Computed values

orthorhombic WTi₃Si₄ (Pmm2), -1.5% axial strain in the [001] direction by PBEsol (remark: doubtful: the average over energy may be far from the value at the Fermi level itself, and can even change the other way) -> density of states within about 0.2 eV of the Fermi energy 0.490 states/eV per atom
monoclinic W₄Mo₂Ir₃Ag₃ (Pm), (001)-plane biaxial strain: -3% by LDA -> density of states within about 0.4 eV of the Fermi energy 0.640 states/eV per atom
PtCoAl4 (P4/mmm) by MACE-MPA-0 (machine-learned potential) -> elastic constant C44 49.21 GPa, ν (Hill average) 0.309, longitudinal sound speed in the polycrystalline material 5.945 km/s, polycrystalline transverse sound velocity 3.124 km/s, θ_D from the mean sound velocity 412.2 K
rhombohedral BeMg₃Hg₃S₇ (R3m) by PET-OMat-S (machine-learned potential) -> incompressibility 55 GPa
orthorhombic silver thiophosphate (Ag₃PS₄) (Pmn2₁), (001)-plane biaxial strain: +1.2% by r²SCAN -> longest P bond length in the first coordination shell 2.070 Å, (001) out-of-plane strain -1.453 %
monoclinic Al₄B₄N₇As (Pm) by PET-OMat-S (machine-learned potential) (remark: doubtful: it includes the strain energy of another functional's geometry) -> formation energy from the elements -0.78 eV/atom
orthorhombic PbCdSSe (Pmm2) by PBE -> ρ 6.506 g cm⁻³, average nearest-neighbour interatomic distance 2.742 Å, unit-cell parameter a 4.321 Å, cell length b 5.749 Å, c 4.425 Å, average nearest-neighbor distance at the 6-coordinate Cd site 3.082 Å
tetragonal Sc₃AlN₄ (I4/mmm) by PBEsol -> volume per atom 10.6 Å3/atom